Computed values

transition-state theory on HSE06-D3(BJ)//r²SCAN+rVV10 run on otherwise clean Si(001)-2×1 under +3.0% in-plane strain, reaction SiH2Cl* → SiHCl* + H* (decomposition of an adsorbed fragment; the group's H moves to a surface Si atom that is three or more bonds from its site, and its Si atom bonds to a surface Si atom that is two bonds from its site) at the two atoms of one dimer (Si-SiH2Cl and Si-Cl), 2.51 nm² supercell (remark: r2SCAN+rVV10 missed its lab check on barriers; a bare dimer is flat rather than buckled in some state; a lower path may exist; on this stretched face a flat dimer may be lower) finished: log10 of the rate constant in s⁻¹ at 400 °C = 2.6, log10 of the rate constant in s⁻¹ at 600 °C = 5.0, log10 of the rate constant in s⁻¹ at 800 °C = 6.6, log10 of the rate constant in s⁻¹ at 1000 °C = 7.6
transition-state theory on HSE06-D3(BJ)//r²SCAN+rVV10 with a ωB97M-V cluster correction run on otherwise H-terminated Ge(001)-(2×1) with a top layer of Si, reaction Cl* + H* → HCl(g) (recombinative desorption; both atoms leave one Si atom) with both atoms from the first of two neighbouring top atoms that aren't dimerised (SiH-Cl and SiH-H), 2.56 nm² supercell (remark: r2SCAN+rVV10 missed its lab check on barriers) finished: log10 of the rate constant in s⁻¹ at 300 °C = -11.0, log10 of the rate constant in s⁻¹ at 400 °C = -7.3, log10 of the rate constant in s⁻¹ at 500 °C = -4.6
transition-state theory on HSE06-D3(BJ)//r²SCAN+rVV10 run on α-cristobalite SiO2(101) surface with 4.9 single silanols/nm², etch step (*NH)SiF3 + HF(g) + H2O(g) → *NH2 + H2O(g) + SiF4(g) (HF breaking the last Si-N back bond, with H2O as the proton's relay), cell area 1.63 nm² (remark: r2SCAN+rVV10 missed its lab check on barriers; a lower path may exist) finished: log base 10 of the per-second reaction rate constant of the adsorbed species at 25 °C = -3.9, log base 10 of the per-second reaction rate constant of the adsorbed species at 250 °C = 2.4, log base 10 of the per-second reaction rate constant of the adsorbed species at 600 °C = 5.7